In6N5As in P31m by DFT-r2SCAN => theoretical electronic band gap 0.0 eV
Ti₃Pt₂NiSi₃ in P3m1, #156 by DFT-HSE06 => theoretical electronic band gap 1.3 eV
AgCd2AlTe4 in I-42m by DFT-HSE06 => theoretical electronic band gap 1.8 eV
stannite copper cadmium tin sulphide in I4̄2m, #121, +0.5% strain applied along the [100] axis by DFT-HSE06 => theoretical electronic band gap 1.2 eV; vs lab value: unstrained Cu2CdSnS4 (stannite, I-42m): band gap = 1.24 eV (300 K, direct, average or recommended value)
NiAl₂ in C2/m, #12, -0.75% biaxial strain parallel to (100) by DFT (LDA) => theoretical electronic band gap 0.0 eV
WMo₂TiSe₈ in P3m1, #156, +1.2% strain applied along the [112̄0] axis by DFT-r2SCAN => theoretical electronic band gap 0.0 eV
Ga₂AlBP₃Sb in P3m1, #156 by DFT-HSE06 => theoretical electronic band gap 0.0 eV
Sc₄In₃Te in Cmmm, #65 by DFT-PBEsol => theoretical electronic band gap 0.0 eV
Cd2Sc3AlO8 in R-3m by DFT-PBEsol => theoretical electronic band gap 2.5 eV
Rb3AlF6 in I4/m by M06-SX => theoretical electronic band gap 8.9 eV
CdPbAsSb in I2₁2₁2₁, #24 by DFT (LDA) => theoretical electronic band gap 0.0 eV
Mg3Ga2O6 in R3m by DFT-PBEsol => theoretical electronic band gap 2.5 eV
BaBi₂Al₂O₇ in R32, #155, -3% strain along [0001], no Poisson relaxation by r²SCAN-L => theoretical electronic band gap 3.4 eV
Pt2Mo-type VNi₂, +4.5% [010]/[100] shear strain by DFT-HSE06 => theoretical electronic band gap 0.0 eV
ordered PbSnS₀.₅Te₁.₂₅Se₀.₂₅ in P2/m, #10 by LC-ωPBE (remark: doubtful) => theoretical electronic band gap 3.7 eV
Mg₃VO₄ in Cmmm, #65 by DFT-PBEsol => theoretical electronic band gap 1.0 eV
Hf₃SSe₂Te₃ in P3m1, #156 by rMS-RPBEl => theoretical electronic band gap 0.0 eV
Li₂AgF₃ in P3̄m1, #164, pressurized to 3 GPa by DFT-HSE06 => theoretical electronic band gap 4.0 eV
Mo5CrN6 in C2/m by DFT (LDA) => theoretical electronic band gap 0.0 eV
Pd₇Al in I4/mmm, #139, +1.6% equibiaxial strain in (001), other strain components zero by DFT-PBEsol => theoretical electronic band gap 0.0 eV
Ni₅Pd in P4/mmm, #123, NSP calculation by WC => theoretical electronic band gap 0.0 eV
FeCo₃Pt in P2₁/m, #11, +1.5% biaxial strain parallel to (001) by DFT-PBEsol => theoretical electronic band gap 0.0 eV
GaAl5SbAs5 in Pmm2, +1.5% shear strain between [100] and [010] by B1WC => theoretical electronic band gap 1.7 eV
Cs₂Zn₂BiP in P6̄m2, #187 by AM05 => theoretical electronic band gap 0.0 eV
Ba₄Pd₄Li₃AgZn₄ in R3m, #160 by DFT-HSE06 => theoretical electronic band gap 0.0 eV
CsLuCl₂Br₂ in R3m, #160, pressurized to 0.5 GPa by r²SCAN+rVV10 => theoretical electronic band gap 4.8 eV
NaZnCdInS₄ in P1, #1 by DFT-HSE06 => theoretical electronic band gap 2.4 eV
BaMoSe3 in P63/mmc by r²SCAN+SOC => theoretical electronic band gap 0.0 eV
Fe2Sb3 in R-3c, +0.75% biaxial strain in the (0001) plane by rVV10 => theoretical electronic band gap 0.0 eV
Ag₃HfH₇ in Fmm2, #42 by M06 => theoretical electronic band gap 1.9 eV
lead(II) titanate (PbTiO₃) in Amm2, #38 by DFT-r2SCAN => theoretical electronic band gap 2.3 eV
rock-salt cadmium monosulfide in Fm3̄m, #225, +1.2% biaxial strain parallel to (111) by DFT-PBEsol (remark: doubtful: the gap is so narrow that the bands may be crossed or inverted) => theoretical electronic band gap 0.1 eV; vs lab value: unstrained CdS (phase not stated): band gap = 2.43 eV (298 K, direct, bulk value)